DFT results

According to PBE+D3(BJ), Bi4OSe4Te in Cm (remark: doubtful: the gap is so narrow that the bands may be inverted) has a CBM effective mass of 0.24 mₑ. At the PBE level, AlInN2 in P4/mmm (at 3 GPa) (remark: doubtful) shows a CBM effective mass of 0.19 mₑ. According to r2SCAN, cubic potassium hexabromostannate (+1.6% biaxial strain in the (001) plane, other dimensions held) has a CBM effective mass of 0.37 mₑ. At the LDA level, GeO8Sc4 in C2/m (remark: doubtful) shows a CBM effective mass of 2.10 mₑ. At the PBEsol level, anti-CdCl2-type cesium oxide shows a CBM effective mass of 0.35 mₑ. According to BLYP+D3, sinoite (disilicon dinitride oxide) has a CBM effective mass of 0.52 mₑ. At the PBEsol level, Bi2O6RuTi in R-3 (remark: doubtful: the gap is so narrow that the bands may be inverted) shows a CBM effective mass of 0.26 mₑ. According to r2SCAN, CdGeMgO6Sn in R3 (+2% uniaxial strain along [1-100], other dimensions held) has a CBM effective mass of 0.25 mₑ. At the PBE+D3(BJ) level, Pt2S7SeSn2 in P3m1 shows a CBM effective mass of 0.39 mₑ. According to PBEsol, Ge2O8SiSn in Immm has a CBM effective mass of 0.26 mₑ. According to PBEsol, O5SnW in Pm (remark: doubtful) has a CBM effective mass of 0.44 mₑ. At the PBEsol level, wurtzite magnesium telluride in P63mc shows a CBM effective mass of 0.17 mₑ.